First-principles data

Rb2TeCl6 (I4/m) | SevenNet-l3i5 (machine-learned potential) | shear modulus (Hill average) 2.52 GPa | Young's modulus (Hill average) 6.87 GPa | elastic constant C11 13.75 GPa | elastic constant C12 4.65 GPa | elastic constant C13 6.31 GPa | elastic constant C33 12.99 GPa
monoclinic Li2YRhO4 (No. 10) | WC (remark: doubtful) | hole mass (harmonic mean over directions) 2.541 m_e
InAl3As2Sb2 (R3m) | DFT-LDA | formation energy -0.25 eV/atom
rhombohedral Hf3C2 (No. 166) | rev-vdW-DF2 | density of states within about 0.2 eV of the Fermi level 0.491 states/eV per atom
rhombohedral SrMgZn2 (No. 166) | GGA-PBEsol | elastic constant C13 18.43 GPa | elastic constant C33 46.66 GPa | elastic constant C44 11.97 GPa | Drude plasma energy (mean over directions) 5.198 eV | Drude plasma energy (in the basal plane) 5.731 eV | Drude plasma energy (along c) 3.919 eV
tetragonal Ca2Au2SeTeF2 (No. 99), using the Ca2Ag2SeTeF2 cell parameters | HSE | computed band gap 1.01 eV
tetragonal Sc3CoRuNi (No. 139) | HSE | formation energy -0.53 eV/atom
tetragonal ScAlN2 (No. 141), -1.5% (110) biaxial strain | HSE | strain normal to the (110) plane 0.773 %